DFT results

Within DFT-HSE06, a (100) film of HfTa2Al2 (about 11 Å thick (on the ordered crystal's own axes)) is found to have a DOS near E_F (about ±0.2 eV) of 0.608 states/eV per atom. The (11-20) surface of HfNbWC3 [P3m1] (9.5 Å film) was studied in r2SCAN+D3(BJ), where its DOS near E_F (about ±0.2 eV) equals 0.332 states/eV per atom. Within DFT (LDA), the AlNiSc2 (110) surface [P4/mmm] (4.5 Å thick) is found to have a DOS near E_F (about ±0.2 eV) of 1.296 states/eV per atom. the PdV2 (100) surface [P4/nmm] (7.4 Å thick) was studied in DFT (LDA), where its DOS near E_F (about ±0.2 eV) equals 1.297 states/eV per atom, its spin polarization near the Fermi level equals 1.87 % and its largest on-site spin moment equals 1.527 μ_B.